A Mo dopant on a Hf site (Mo_Hf) in monoclinic hafnium(IV) oxide (charge -2, spin 1, about C1 symmetry, nucleus: O with 3 Hf at 2.11 to 2.19 Å and 1 Mo at 2.36 Å, 2.36 Å from the atom with the most spin) was studied in DD-PBE0 on HSE06 geometries (remark: this charge is never the stable one), where its isotropic ¹⁷O HFCC equals -5.53 MHz, its electron–nuclear dipolar coupling constant T for ¹⁷O (A∥ = A_iso + 2T) equals 1.04 MHz, its ¹⁷O quadrupolar coupling constant C_Q equals -0.96 MHz and its ∫(ρ↑ − ρ↓) dV over the atom's Voronoi cell equals 0.042 electrons.